Computed values

We ran HSE06 on a Ga-site vacancy near the interface of Al2O3 on GaAs(001) terminated by Ga (9.0 Å into the GaAs from interface 2, the lower cation-terminated (001) face of GaAs against Al2O3, at a site bonded to 4 As) (remark: one site in one model; this method missed its lab check) and found that its Fermi level position above the GaAs VBM where the stable charge state changes between -2 and -3 is 0.74 eV, its energy from the -2/-3 defect transition level up to the GaAs CBM is 0.51 eV, its E(-2/-3) − EV, with EV of amorphous Al2O3 is 3.55 eV and its E_CBM(a-Al2O3) − ε(-2/-3) is 1.89 eV.